Computed values

crystal	functional	remark	ETS − EIS, with the adsorbed reactant as initial state [eV]	ETS relative to the gas-phase reactant [eV]
reaction Ru(C2H5)Cp(CO)2* → Ru(C2H5)(CO)2* + (Cp)* on Ru(10-15)	optB88-vdW//rev-vdW-DF2	the same calculation in rev-vdW-DF2 missed its lab check; an earlier saddle may be higher; only an estimate, as no saddle converged	0.59	-2.75